crystal & space group & theory & remark & heat of formation [eV per atom] \\
\hline
rhombohedral AuAg$_{3}$In & R3m & DFT-PBEsol & - & 0.01 \\
rhombohedral NaCu$_{4}$Bi$_{2}$ & R-3m & MACE-MPA-0 (machine-learned potential) & doubtful: it relaxed to a cell whose proportions differ from the given one's by over 8% & 0.00 \\
trigonal In$_{8}$Te$_{3}$Se$_{3}$S$_{2}$ & P3m1 & MACE-MPA-0 (machine-learned potential) & doubtful: it includes the strain energy of another functional's geometry & -0.42 \\
hexagonal WSTe & P-6m2 & PBE+D3(BJ) & - & -0.45 \\
trigonal CsTlTiF$_{6}$ & P3m1 & PET-MAD-S 1.6 (machine-learned potential) & - & -3.30 \\
trigonal ScGe$_{2}$SbS$_{5}$ & P3m1 & DFT (LDA) & - & -0.81 \\
monoclinic WMn$_{3}$O$_{8}$ & C2/m & DFT-r2SCAN & doubtful: it includes the strain energy of another functional's geometry & -2.14 \\
MgGa5P4 & R3m & DFT (LDA) & - & -0.22 \\